Simulation summary

BiSr3F4 in P4/mmm, No. 123
functional: r²SCAN
contrast of the reflectance between polarisations at 633 nm: 74 points
mean ε2 of the transitions between bands from 800 to 2500 nm: 0.1
mean absorption of a small sphere in water from 700 to 1350 nm: 39.0 μm² per μm³
mean absorption of a small sphere in water from 400 to 700 nm: 9.3 μm² per μm³

tetragonal perovskite TiSnO3 in P4mm
functional: r²SCAN, of the electrons alone, at long wavelengths
birefringence: 0.002
refractive index: 2.473

Al3Mg2Si5 in Pm, No. 6
functional: r²SCAN
ratio of the second-greatest to the greatest of the three principal plasma energies: 0.69
share of sunlight that a flat surface absorbs: 50 %
transmittance of daylight through a film 10 nm thick: 18 %
plasmonic quality −ε1/ε2 at 250 nm: 1.28
reflectance at 250 nm: 71 %
contrast of the reflectance between polarisations at 250 nm: 3 points

ordered Ga0.75Al0.25 in Pm-3m, No. 221
functional: r²SCAN
volume: 17 Å³/atom